Within r2SCAN's bands fitted to HSE06's (with spin-orbit coupling), HgMg2Te3 (I-4m2) (temperature: 900, bands: hse06, carriers: holes, doping: 19) is found to have a band gap of the bands used, in HSE06 with spin-orbit coupling of 1.55 eV.

Within Boltzmann equation in PET-OMat, on a structure that the potential relaxed and DFT didn't, HfCu2O4 (I41/a) (temperature: 300) is found to have a mean width of the phonons, as a share of their frequency, at 300 K by the Boltzmann equation in a learned potential of 1.67 %, a share of the lattice thermal conductivity that is tunnelling between modes at 300 K by the Boltzmann equation in a learned potential of 5.41 %, a share of the heat-carrying phonons' scattering that is by four-phonon collisions at 300 K by the Boltzmann equation in a learned potential of 4.0 % and a free path beyond which half of the heat is carried at 300 K by the Boltzmann equation in a learned potential of 41.0 nm.